DFT results

With MS1, we obtain for A15 tungsten (ε_[110] = -1%, uniaxial) (remark: doubtful) a N(E) within ~0.2 eV of EF of 0.345 states/eV per atom.
Calculations on orthorhombic Co2PtPdNi4 (space group Pmm2, #25) with DFT (r2SCAN) yield a N(E) within ~0.2 eV of EF of 0.971 states/eV per atom, a spin polarization around the Fermi energy of -71.13 % and a maximum local spin moment of 2.083 μB.
Calculations on tetragonal ordered SrPt2Sn0.5Ge0.5Si (space group P-4m2, #115) (under 16 GPa pressure) with DFT (r2SCAN) yield a N(E) within ~0.2 eV of EF of 0.367 states/eV per atom.
Calculations on trigonal VTa2TiN4 (space group P3m1, #156) with TM yield a N(E) within ~0.2 eV of EF of 0.404 states/eV per atom.
Calculations on hexagonal VNiSi (space group P-62m, #189) with SOGGA (remark: not the ground state) yield a N(E) within ~0.2 eV of EF of 0.953 states/eV per atom, a spin polarization around the Fermi energy of 16.44 %, a maximum local spin moment of 0.397 μB and an energy relative to the Pnma phase of 38.39 meV per atom.
Calculations on cubic VTaMoIr (space group F-43m, #216) with DFT (PBEsol) yield a N(E) within ~0.2 eV of EF of 0.929 states/eV per atom, a Fermi velocity averaged over the Fermi surface of 3.027 10⁵ m/s, an arithmetic mean of the Voigt and Reuss shear moduli of 112.3 GPa, a VRH-averaged elastic modulus E of 296.1 GPa, an elastic modulus C11 of 431.9 GPa and an elastic modulus C12 of 190.9 GPa.
With DFT (r2SCAN), we obtain for LaGe (space group Cmcm) a N(E) within ~0.2 eV of EF of 0.625 states/eV per atom.
With DFT (PBEsol), we obtain for NiAs-type chromium(II) sulfide (constrained to the NbS lattice) a N(E) within ~0.2 eV of EF of 0.857 states/eV per atom, a Fermi velocity averaged over the Fermi surface of 3.236 10⁵ m/s, a spin polarization around the Fermi energy of -14.43 % and a maximum local spin moment of 2.900 μB. When unstrained CrS (C2/c) is measured, the ordered moment is 3.4 μB (for Cr, 77 K).
With PBEsol+SOC, we obtain for orthorhombic Y2CoRu2 (space group Immm, #71) a N(E) within ~0.2 eV of EF of 0.814 states/eV per atom, a maximum local spin moment of 1.195 μB and a maximum absolute site-resolved orbital moment m_orb of 0.064 μB.
Calculations on Ta2MoGe2Si4 (space group C2) (at 6 GPa) with DFT-LDA yield a N(E) within ~0.2 eV of EF of 0.316 states/eV per atom.
Calculations on tetragonal niobium monoxide (space group P4/nmm, #129) with PBEsol+U yield a N(E) within ~0.2 eV of EF of 0.728 states/eV per atom and a Fermi velocity averaged over the Fermi surface of 3.370 10⁵ m/s.
Calculations on HfZrIr2Co2In2 (space group P-4m2) (-2.4% biaxial strain in the (001) plane, other dimensions held) with DFT (r2SCAN) yield a N(E) within ~0.2 eV of EF of 0.297 states/eV per atom, a spin polarization around the Fermi energy of 82.22 %, a maximum local spin moment of 1.321 μB, an orbital magnetic moment μL of the most magnetic species of 0.030 μB and an average in-plane stress (σxx + σyy)/2 (tensile > 0) of -10.42 GPa.